With DFT-HSE06, we obtain for Cs2B4O7 (P-1) a computed electronic band gap of 6.02 eV.
With r2SCAN+rVV10, we obtain for α-La₂S₃ a computed electronic band gap of 1.28 eV. Measurements on La2S3 (phase not stated) find a band gap of 3.0 eV.